Simulation summary

Within DFT (PBEsol), Mn at the (11-24)[1-100] symmetric tilt grain boundary in hcp Ru (1.55 solute atoms per nm²) (remark: the same calculation in r2SCAN missed its lab check; the functionals disagree on the sign) is found to have a min. E_seg, E(most stable segregation site) − E(most stable site in bulk Ru) of 0.01 eV.